Simulation summary

Calculations on bis(cyclopentadienyl)ruthenium adsorbed on a full inhibitor layer of butylphosphonic acid (bound by BuPO3H2 + OH* → PC4H10O3* + H2O; 3.4 per nm²), less one molecule per cell, on amorphous SiO2 with 4.1×10¹⁴ OH/cm² (surface cell area 1.45 nm², p = 10 Pa) with transition-state theory on optB88-vdW//r²SCAN+rVV10 (remark: not checked against measurements; one patch of a glass that a learned potential made; the slab has a lower form; with estimated vibrations) yield a log10 θ_mol,eq (fractional, non-reactive) at 250 °C of -1.0. With transition-state theory on rev-vdW-DF2//r²SCAN+rVV10, we obtain for trimethylaluminium adsorbed on Ru(0001) (clean surface) (surface cell area 1.01 nm², p = 10 Pa) (remark: this method missed its lab check on desorption) a log10 θ_mol,eq (fractional, non-reactive) at 250 °C of 0.0. Calculations on 3-hexyne adsorbed on OH/NH-covered β-Si3N4(0001), with 6.0 OH nm⁻² and 6.0 NH nm⁻² (surface cell area 1.50 nm², p = 10 Pa) with transition-state theory on rev-vdW-DF2//r²SCAN+rVV10 (remark: not checked against measurements; the slab has a lower form) yield a log10 θ_mol,eq (fractional, non-reactive) at 250 °C of -8.1. With transition-state theory on rev-vdW-DF2//r²SCAN+rVV10, we obtain for (cyclopentadienyl)tris(dimethylamido)hafnium adsorbed on a full inhibitor layer of 1,2,4-triazole (bound by triazole → C2H3N3*; 2.7 per nm²) on W(110) (clean surface) (surface cell area 1.48 nm², p = 10 Pa) (remark: not checked against measurements; with estimated vibrations) a log10 θ_mol,eq (fractional, non-reactive) at 250 °C of -5.7. Calculations on CF3C2H4SH adsorbed on amorphous Al2O3 with 7.2×10¹⁴ OH/cm² (surface cell area 1.11 nm², p = 10 Pa) with transition-state theory on optB88-vdW//r²SCAN+rVV10 (remark: not checked against measurements; one patch of a glass that a learned potential made; the slab has a lower form) yield a log10 θ_mol,eq (fractional, non-reactive) at 250 °C of -4.7.